DFT results

tetragonal germanium disulphide (space group I-42d), -1.5% biaxial strain in the (110) plane, other dimensions held
functional: PBEsol
direction-averaged hole mass mh (harmonic mean): 0.552 m₀
E_strain: 2.748 meV per atom
average in-plane stress (tensile positive): -0.964 GPa

Al2GaAs3 (space group P3m1), -0.8% uniaxial strain along [1-100]
functional: MS2
average volume per atom: 23 A^3/atom

wurtzite aluminium arsenide (space group P63mc), -3% biaxial strain in the (0001) plane
functional: GFN1-xTB (tight binding)
E_strain: 18.08 meV per atom
average in-plane stress (tensile positive): -4.668 GPa

SnHfO4 (space group Cmmm), -2.4% uniaxial strain along [001]
functional: PET-MAD-S 1.6+D3(BJ) (machine-learned potential)
E_strain: 7.966 meV per atom
uniaxial stress (tension positive): -8.671 GPa

AlGa6As7 (space group R3m), +3% uniaxial strain along [1-100]
functional: PBEsol
average volume per atom: 23 A^3/atom

MgCdSSe (space group P3m1), +1% biaxial strain in the (11-20) plane
functional: PBEsol
direction-averaged hole mass mh (harmonic mean): 0.395 m₀
E_strain: 1.133 meV per atom
average in-plane stress (tensile positive): 0.738 GPa

MnNb (space group R-3m)
functional: PBE
unit cell dimension a: 2.987 Å
lattice parameter c: 11.58 Å
theoretical density: 8.231 g/cm³
average nearest-neighbor distance: 2.588 Å

Hf2LaNaO6 (space group P4/mmm)
functional: PBEsol
enthalpy of formation: -3.4 eV per atom

SnHf2SiO8 (space group I-4m2), +3% biaxial strain in the (001) plane
functional: GW (G₀W₀@PBE)
calculated direct band gap: 5.018 eV

NdRh3C (space group Pm-3m), -0.75% biaxial strain in the (001) plane
functional: PET-OMat-S (machine-learned potential)
E_strain: 1.201 meV per atom
average in-plane stress (tensile positive): -1.713 GPa

cubic perovskite yttrium monoaluminate (space group Pm-3m)
functional: r²SCAN
enthalpy of formation: -3.5 eV per atom
expt.: YAlO3 (perovskite, Pnma): formation enthalpy -1813.4 kJ/mol (298 K)

AlBiO3 (space group I4/mcm)
functional: PBE0@PBE
calculated direct band gap: 3.383 eV